formula & space group & theory & volume [Å³ per atom] \\
\hline
monoclinic Nb$_2$Fe$_2$O$_7$ & #12 & r²SCAN+U & 13.8 \\
tetragonal SnV$_2$ & #139 & r²SCAN & 16.4 \\
orthorhombic Rh$_2$RuNi & #47 & r²SCAN & 12.9 \\
orthorhombic PdY$_7$S$_5$ & #63 & r²SCAN & 22.6 \\
tetragonal ZnPt$_2$MgLi$_4$ & #115 & r²SCAN & 14.3 \\
monoclinic Al$_2$AuBa$_2$ & #15 & r²SCAN & 30.9 \\
orthorhombic AuCu$_3$Sc$_4$ & #47 & r²SCAN & 17.6 \\
NaAlSbH & R-3m & r²SCAN & 22.2 \\
CsAg4Mn3Cl12 & R32 & r²SCAN+U+rVV10 & 26.3 \\
Hf6AuSn & Pm-3 & r²SCAN & 20.8 \\
Fe3Zn5 & Cmmm & r²SCAN & 12.8 \\
MgNiCo3O8 & R-3m & r²SCAN+U & 10.5 \\